Computed values

Formula & Space group & System & experiment & Method & Result \\
\hline
magnesium aluminate spinel & Fd$\bar{3}$m & - & bulk modulus = 194 GPa (spinel, high-pressure structure study) & r2SCAN & bulk modulus K 201 GPa \\
AlN: AlN with 1 Sc and 2 H added, and 1 Al removed, in charge state +2, structure b56cad & - & - & - & r2SCAN & relative energy (starting structure = 0) -1.11 eV \\
GaPd & P2$_1$3 & - & - & r2SCAN & calculated density 9.91 g/cc; E$_{compound}$ − E$_{competing}$ phases -77 meV atom⁻¹; cohesive energy E$_c$ 4.12 eV per atom; N(E$_F$) 0.26 per eV per atom \\
10^20.33 cm⁻³ Ga-doped germanium grown at a temperature of 600 °C & - & - & - & VASP (PBEsol with hybrid band edges) & log10 of the free hole concentration p in cm⁻³ 20.33; acceptor ionisation energy 0.00817 eV \\
Ni4Si3 & Immm & - & - & r2SCAN & cell volume per atom 11 Å³ per atom \\
AsB$_4$P$_3$ & P$\bar{4}$3m & - & - & HSE06 & calculated band gap 1.9 eV \\
CsPtSb & P6$_3$/mmc & (0001)-oriented surface & - & PBE & work function φ 1.5 eV \\
gadolinium oxyhydroxide (GdO(OH)) & P2$_1$/m & - & - & r2SCAN & calculated E$_g$^dir 4.44 eV \\
H|Si4|CH3 at −2.5% strain with 13×10¹² electrons per cm² & - & - & - & r2SCAN & Stark-induced change in the band gap -48 meV; gate bias 2.03 V; capacitive equivalent oxide thickness (CET) 1.73 nm \\
AcAuTl & F$\bar{4}$3m & - & - & r2SCAN & calculated density 11.03 g/cc; cohesive energy E$_c$ 3.64 eV per atom; N(E$_F$) 1.583 per eV per atom \\
sodium molybdate (Na$_2$MoO$_4$) & Cmcm & - & Na2MoO4 (Fd-3m): optical gap = 4.57 eV (absorption edge from [F(R)hv]^2 plot, UV-Vis diffuse reflectance) & r2SCAN & calculated E$_g$^dir 4.90 eV \\
HfO2: polar orthorhombic HfO2 with 1 N, 1 Ti and 1 H added, and 1 Hf and 2 O removed, in charge state +2, structure fb1b4d & - & - & - & our DFT code (PBEsol) & relative energy (starting structure = 0) -0.62 eV \\
ThUAl4 & F-43m & - & - & PBE & largest atomic magnetic moment 2.37 Bohr magnetons; magnetization 0.00 T; magnitude of the spin polarization at the Fermi level 0.0 %; ferromagnetic stabilization energy relative to the lowest competing magnetic order -15 meV per magnetic atom \\
Au$_4$BaCs & P6/mmm & (10$\bar{1}$2)-oriented surface & - & r2SCAN & work function φ 3.0 eV \\
sellaite (magnesium fluoride) & - & (110)-oriented surface & - & r2SCAN & surface energy 0.8 J/m² \\
Br–Ge$_2$–H film at a strain of −2.5% and a sheet electron concentration of 1.5 × 10¹³ cm⁻² & - & - & - & our DFT code (LDA, rigid bands) & Stark-induced change in the band gap 27 meV \\